Al2O3-on-SiO2 dielectric stack on the (001) surface of silicon, model's 10 Si atoms bonded to two O and two Si in the Si in a stack / PBEsol on HSE06 geometries (remark: atoms' shifts narrowly missed their lab check; one small model of the interface; the frozen core made Si's shifts 12% too large in test molecules) / site-averaged Si 2p XPS binding energy shift from the mean peak position inside the Si (initial-state approximation): 0.95 eV / minimum Si 2p binding-energy shift in the initial-state approximation, referenced to the mean line inside the silicon: 0.64 eV / highest Si 2p binding energy shift in the initial-state approximation, referenced to the average inside the silicon: 1.26 eV
amorphous In-Ga-Zn oxide (In:Ga:Zn = 3:1:2), Zn atom (bonded to 4 O; 3.45 Å from the defect) at an O vacancy (charge +2; the missing O was bonded to 2 In and 2 Zn; nearest metals Zn at 2.1 Å, In at 2.4 Å, In at 2.5 Å, Zn at 2.5 Å and In at 3.2 Å) / LAK on r2SCAN geometries (remark: such values missed their lab check; a learned potential made the glass) / C_Q(⁶⁷Zn): 23.1 MHz
a-SiO2 surface, OH coverage 4.1 nm⁻², reaction O-H* + O-Mo(NtBu)2(NMe2)* → (O)2Mo(NtBu)2* + HNMe2 (later ligand exchange; following O-H* + Mo(NtBu)2(NMe2)2 → O-Mo(NtBu)2(NMe2)* + HNMe2; the grafted Mo is bonded to one O of the surface), cell cross-section 1.45 nm² parallel to the surface / RPBE//r2SCAN+rVV10 (remark: not checked against measurements; may be largely strain; one patch of a glass that a learned potential made) / energy change of reaction, final state = separated products: 0.23 eV / reaction energy with products still adsorbed: 0.50 eV / energy cost of desorbing the gaseous product from the surface: -0.27 eV
oxygen vacancy after NH addition in the near-interface region of an all-amorphous SiO2-on-InGaZnO4 stack (model #2), 5.7 Å into the a-SiO2 from interface 2 / hybrid DFT (HSE06) (remark: one site in one model; not checked against measurements) / passivation reaction energy (negative if exothermic) exchanging atoms with N2 molecules and H2 molecules, Fermi level at mid-gap of amorphous InGaZnO4: -1.03 eV / energy change on passivating with NH3 and liberating H2 (negative if exothermic), E_F at mid-gap of amorphous InGaZnO4: 0.08 eV
beta-Ga2O3, arsenic atom occupying an oxygen lattice site, oxygen site having 3 gallium neighbours, mean distance 1.91 Å, excess of spin-up over spin-down worth 1 μB at charge +2 and 0 μB at charge +1, charge +1 relaxed to a metastable form / r2SCAN + one-dimensional multiphonon theory with HSE06 coupling (remark: one charge is never the lowest (negative U); other routes probably dominate; depends on where the coupling is taken; such values missed their lab check badly, and real capture can be far faster) / direct multiphonon electron capture cross-section at room temperature, charge state +2: 1.3e-15 cm²
Pt2Al3 in P-3m1, native aluminum interstitial / LAK + defect scattering theory (remark: not checked against measurements) / orientationally averaged specific residual resistivity (dilute limit): 4.70 μΩ cm per at.%
reaction TaCl5(g) + 11 SiH2Cl2(g) → TaSi2(s) + 9 SiHCl3(g) + 13/2 H2(g) / RPBE//rev-vdW-DF2 (remark: this method missed its lab check, putting depositions too far uphill) / electronic energy of reaction: -1.21 eV / reaction free energy ΔG(T = 200 °C, p_i = 1 bar for each gas): -2.66 eV / reaction free energy ΔG(T = 300 °C, p_i = 1 bar for each gas): -2.90 eV / reaction free energy ΔG(T = 400 °C, p_i = 1 bar for each gas): -3.17 eV
gas-phase dissociative electron attachment e⁻ + Zr(NMe2)(OH)2 → Zr(NMe2)(OH)⁻ + OH / ωB97M-V//ωB97X-D3(BJ) (remark: not checked against measurements) / thermochemical onset at 0 K: 5.22 eV